{"formula": "the aqueous cleavage of the Si-N bond of Si(NH2)3-N(SiH3)2 (a cluster model of silicon nitride) by water (helped by H3PO4)", "case": "3 further explicit waters, etchant at 1 mol/L, associative path", "xc": "ωB97M-V/SMD//B3LYP-D4", "remark": "this method missed its lab check; probably overstates the barrier, as another protonated group would leave first; another of the molecules may react from a side branch more easily; ωB97M-V's Si-N barriers are far below those from measured etch rates", "implicit solvation contribution to the free energy barrier at 25 °C [kJ/mol]": -130.9, "zero-point energy contribution to the Gibbs free energy of activation at 25 °C [kJ/mol]": -1.9, "thermal enthalpy correction to ΔG‡ (excluding ZPE) at 25 °C [kJ/mol]": -1.8, "contribution of the entropy of activation to ΔG‡ at 25 °C (−TΔS‡) [kJ/mol]": 3.8}